DFT results

ZrTaSn2Se8 (space group P2/m), neutral vacancy on the Se sublattice (next to 2 Sn and 1 Ta), 36-atom cell, chemical potentials of the pure elements; HSE06+D3(BJ) (remark: doubtful: it includes the strain energy of another functional's geometry); ΔE_f: 1.45 eV
CaZn4Si3 (space group P4/mmm), neutral native Si interstitial, 32-atom cell, chemical potentials of the pure elements; PBEsol; ΔE_f: 2.21 eV
LiBeAs (space group P6_3mc), neutral vacancy on the Be sublattice, 72-atom cell, chemical potentials of the pure elements; PBEsol; ΔE_f: 1.06 eV
Hf2Ga2Al (space group P4/mbm), neutral vacancy on the Ga sublattice, 40-atom cell, chemical potentials of the pure elements; PBEsol; ΔE_f: 2.09 eV